{"compound": "Pd2AlO6", "space_group": "Cmmm, no. 65", "method": "r2SCAN", "ρ [g/cm³]": 6.14, "decomposition energy (negative if stable) [meV atom⁻¹]": 107, "cohesion energy [eV/atom]": 4.32, "DOS at E_F [per eV per atom]": 0.40}
{"compound": "defect chalcopyrite CdAl2S4", "space_group": "I-4, no. 82", "expt.": "density 3.06 g/cm³ (thiogallate)", "method": "r2SCAN", "ρ [g/cm³]": 3.08, "decomposition energy (negative if stable) [meV atom⁻¹]": -42, "cohesion energy [eV/atom]": 4.02}
{"compound": "Ti3Ta3Ru8Sn2", "space_group": "Pm-3m, no. 221", "method": "r2SCAN+rVV10", "ρ [g/cm³]": 11.81, "decomposition energy (negative if stable) [meV atom⁻¹]": 82, "cohesion energy [eV/atom]": 6.78, "DOS at E_F [per eV per atom]": 0.86}
{"compound": "CaY4O4TeF4", "space_group": "P4/mmm", "method": "r2SCAN", "ρ [g/cm³]": 5.10, "decomposition energy (negative if stable) [meV atom⁻¹]": 17, "cohesion energy [eV/atom]": 6.42}
{"compound": "Sc2ZrWRu4", "space_group": "R-3m, no. 166", "method": "LDA", "ρ [g/cm³]": 10.41, "decomposition energy (negative if stable) [meV atom⁻¹]": 5, "DOS at E_F [per eV per atom]": 0.13}
{"compound": "MgB12H12", "space_group": "R3", "method": "r2SCAN", "ρ [g/cm³]": 1.24, "decomposition energy (negative if stable) [meV atom⁻¹]": 7, "cohesion energy [eV/atom]": 4.42}
{"compound": "Na2Ba5In8Se5", "space_group": "I4/mmm", "method": "r2SCAN", "ρ [g/cm³]": 5.28, "decomposition energy (negative if stable) [meV atom⁻¹]": 52, "cohesion energy [eV/atom]": 3.43, "DOS at E_F [per eV per atom]": 0.20}
{"compound": "Co4AsP3", "space_group": "P21/m", "method": "r2SCAN", "ρ [g/cm³]": 7.10, "decomposition energy (negative if stable) [meV atom⁻¹]": 40, "cohesion energy [eV/atom]": 4.41, "DOS at E_F [per eV per atom]": 0.32}
{"compound": "Hf2Ta3Si4", "space_group": "Pnma", "method": "r2SCAN", "ρ [g/cm³]": 11.49, "decomposition energy (negative if stable) [meV atom⁻¹]": 10, "cohesion energy [eV/atom]": 6.94, "DOS at E_F [per eV per atom]": 0.33}
{"compound": "Ni2SiP5", "space_group": "C2/m", "method": "r2SCAN", "ρ [g/cm³]": 4.19, "decomposition energy (negative if stable) [meV atom⁻¹]": 60, "cohesion energy [eV/atom]": 4.18, "DOS at E_F [per eV per atom]": 0.36}
{"compound": "Ca2Y2Hf4N7", "space_group": "P-3m1", "method": "r2SCAN", "ρ [g/cm³]": 8.44, "decomposition energy (negative if stable) [meV atom⁻¹]": 145, "cohesion energy [eV/atom]": 6.41, "DOS at E_F [per eV per atom]": 0.30}
{"compound": "YBiMg2O6", "space_group": "R3, no. 146", "method": "r2SCAN", "ρ [g/cm³]": 6.03, "decomposition energy (negative if stable) [meV atom⁻¹]": 25, "cohesion energy [eV/atom]": 5.18}
{"compound": "Y2MnRh5B2", "space_group": "P4/mbm", "method": "r2SCAN", "ρ [g/cm³]": 8.91, "decomposition energy (negative if stable) [meV atom⁻¹]": -14, "cohesion energy [eV/atom]": 5.88, "DOS at E_F [per eV per atom]": 0.38}
{"compound": "KNi2Si2F", "space_group": "I4/mmm, no. 139", "method": "r2SCAN", "ρ [g/cm³]": 3.93, "decomposition energy (negative if stable) [meV atom⁻¹]": 480, "cohesion energy [eV/atom]": 4.21, "DOS at E_F [per eV per atom]": 0.37}
{"compound": "Ni4Pt5", "space_group": "I4/mmm, no. 139", "method": "r2SCAN", "ρ [g/cm³]": 16.61, "decomposition energy (negative if stable) [meV atom⁻¹]": 41, "cohesion energy [eV/atom]": 5.31, "DOS at E_F [per eV per atom]": 1.19}
{"compound": "CaBiMgO2(AsO4)", "space_group": "Pnma, no. 62", "method": "r2SCAN", "ρ [g/cm³]": 5.21, "decomposition energy (negative if stable) [meV atom⁻¹]": 7, "cohesion energy [eV/atom]": 4.80}
{"compound": "La4CuAl3O12", "space_group": "C2/c, no. 15", "method": "r2SCAN", "ρ [g/cm³]": 6.69, "decomposition energy (negative if stable) [meV atom⁻¹]": 20, "cohesion energy [eV/atom]": 6.48}
{"compound": "Sc6GaN6", "space_group": "P4/nmm, no. 129", "method": "r2SCAN", "ρ [g/cm³]": 4.39, "decomposition energy (negative if stable) [meV atom⁻¹]": 70, "cohesion energy [eV/atom]": 6.22, "DOS at E_F [per eV per atom]": 0.09}
{"compound": "La4GaIr3O12", "space_group": "P-1, no. 2", "method": "r2SCAN", "ρ [g/cm³]": 9.23, "cohesion energy [eV/atom]": 6.10}
{"compound": "Cu2GaAlTe4", "space_group": "I-4, no. 82", "method": "r2SCAN", "ρ [g/cm³]": 5.58, "decomposition energy (negative if stable) [meV atom⁻¹]": 1, "cohesion energy [eV/atom]": 3.30}
{"compound": "KLi2NbS4", "space_group": "I-42m, no. 121", "method": "r2SCAN+rVV10", "ρ [g/cm³]": 2.45, "decomposition energy (negative if stable) [meV atom⁻¹]": 34, "cohesion energy [eV/atom]": 4.25}
{"compound": "Zr5CN4", "space_group": "R-3m, no. 166", "method": "LDA", "ρ [g/cm³]": 7.40, "decomposition energy (negative if stable) [meV atom⁻¹]": 17, "DOS at E_F [per eV per atom]": 0.18}
{"compound": "Ta2TeO8", "space_group": "P21/c", "method": "r2SCAN", "ρ [g/cm³]": 7.88, "decomposition energy (negative if stable) [meV atom⁻¹]": 1, "cohesion energy [eV/atom]": 6.02}
{"compound": "W7PoO24", "space_group": "P1, no. 1", "method": "r2SCAN+U", "ρ [g/cm³]": 7.39, "decomposition energy (negative if stable) [meV atom⁻¹]": 47}
{"compound": "PtGe2", "space_group": "Fm-3m, no. 225", "method": "r2SCAN", "ρ [g/cm³]": 10.37, "decomposition energy (negative if stable) [meV atom⁻¹]": 66, "cohesion energy [eV/atom]": 4.74, "DOS at E_F [per eV per atom]": 0.37}
{"compound": "Ca15HgO16", "space_group": "Im-3m, no. 229", "method": "r2SCAN", "ρ [g/cm³]": 3.98, "decomposition energy (negative if stable) [meV atom⁻¹]": 16, "cohesion energy [eV/atom]": 5.45}
{"compound": "Ba2InTaO6", "space_group": "Fm-3m, no. 225", "method": "r2SCAN", "ρ [g/cm³]": 7.73, "decomposition energy (negative if stable) [meV atom⁻¹]": -71, "cohesion energy [eV/atom]": 6.13}
{"compound": "K5Bi6Te12", "space_group": "R-3m, no. 166", "method": "r2SCAN+rVV10", "ρ [g/cm³]": 5.97, "decomposition energy (negative if stable) [meV atom⁻¹]": 31, "cohesion energy [eV/atom]": 2.80, "DOS at E_F [per eV per atom]": 0.32}
{"compound": "BaCo2Ge2", "space_group": "I4/mmm, no. 139", "method": "r2SCAN", "ρ [g/cm³]": 6.59, "decomposition energy (negative if stable) [meV atom⁻¹]": 53, "cohesion energy [eV/atom]": 4.18, "DOS at E_F [per eV per atom]": 0.29}
{"compound": "Mg14BeAl", "space_group": "P4/mmm, no. 123", "method": "r2SCAN", "ρ [g/cm³]": 1.85, "decomposition energy (negative if stable) [meV atom⁻¹]": 93, "cohesion energy [eV/atom]": 1.87, "DOS at E_F [per eV per atom]": 0.37}
{"compound": "SnGeO2F4", "space_group": "P-1, no. 2", "method": "r2SCAN+rVV10", "ρ [g/cm³]": 5.27, "cohesion energy [eV/atom]": 4.39}
{"compound": "Ta5Au4C3", "space_group": "P3m1", "method": "r2SCAN", "ρ [g/cm³]": 16.22, "decomposition energy (negative if stable) [meV atom⁻¹]": 28, "cohesion energy [eV/atom]": 6.80, "DOS at E_F [per eV per atom]": 0.44}